DFT results

C10H6F4I2N2S (P-1) / r²SCAN+rVV10 / electrons per atom (filled shells, C 2p): 2.5 / band centre from the valence band top (filled shells, C 2p): -6.12 eV / electrons per atom (filled shells, H 1s): 0.6 / band centre from the valence band top (filled shells, H 1s): -6.86 eV / electrons per atom (filled shells, N 2p): 3.3 / band centre from the valence band top (filled shells, N 2p): -6.66 eV
Mg2PSe (Cm) / r²SCAN shifted to the HSE06 gap / calculated onset above band gap: 0.67 eV / onset of direct absorption at 10 per μm: 3.64 eV / direct absorption at 589 nm: 0.26 per μm / efficiency of an ideal solar cell 0.5 μm thick by direct absorption: 11.1 %
Sc-Ni-Zn compound ScNiZn (Cmcm, no. 63) / DFT-r2SCAN / states at the Fermi level per eV per atom of its element (Sc 3d): 0.79 / states at the Fermi level per eV per atom of its element (Ni 3d): 0.32 / states at the Fermi level per eV per atom of its element (Zn 3d): 0.011
Sr6InGa (I4/mmm) / DFT-r2SCAN / magnetisation: 0.018 T / spin polarisation at Fermi level: 22 %
AuS2O6F2 (P-1, no. 2) / r²SCAN+rVV10 / electrons per atom (filled shells, F 2p): 5.4 / band centre from the valence band top (filled shells, F 2p): -6.02 eV
LaRh4Zn8 (I4/mmm) / DFT-r2SCAN / interband ε2 (0.5 eV): 88 / interband ε2 (0.75 eV): 65 / interband ε2 (1 eV): 38 / interband ε2 (1.25 eV): 26 / interband ε2 (1.5 eV): 18 / interband ε2 (2 eV): 12
chromium zirconium vanadium oxide (CrZrVO6) (P42nm, no. 102) / r²SCAN+U shifted to the HSE06 gap / refractive index at long wavelengths: 2.60 / electronic permittivity: 6.76 / refractive index at 589 nm: 3.00 / birefringence at long wavelengths: 0.143 / birefringence at 589 nm: 0.129 / onset of direct absorption at 1 per μm: 2.26 eV
La2Mg2Ag9In (C222) / DFT-r2SCAN / mean Bader basin volume (La): 22.7 Å³ / mean Bader basin volume (Mg): 6.6 Å³ / mean Bader basin volume (Ag): 23.1 Å³ / mean Bader basin volume (In): 23.1 Å³
cesium sodium gadolinium phosphide (Cs2NaGdP2) (Ibam, no. 72) / r²SCAN+rVV10 / formation energy: -0.87 eV/atom
ZrPdZn2 (Pmmn) / DFT-r2SCAN / absorption of a small sphere in water (400 to 700 nm): 16 μm²/μm³ / absorption of a small sphere in water (700 to 1350 nm): 4.6 μm²/μm³
Y3CuGa3 (C2/m) / DFT-r2SCAN / interband ε2 (3 eV): 8.9 / interband ε2 (5 eV): 9.4
Y5Ag (P4/mmm) / DFT-r2SCAN / reflectance (450 nm): 49 % / reflectance (550 nm): 50 % / reflectance (633 nm): 49 % / reflectance (650 nm): 50 %